First-principles data

crystal & space group & method & average volume per atom [Å³ per atom] \\
\hline
LiCNS & P63mc & PBE & 21.4 \\